1. Na4CaSi2Se6 (C2): r2SCAN elastic constant (C46) 1.6 GPa
2. Na3La2SmS6 (C2/m): r2SCAN+rVV10 distance to the next valence band 0.00 eV